Hf4TiN5 (R-3m), (10-110) surface; DFT (r2SCAN); r2SCAN molecular adsorption energy of H2O: -0.83 eV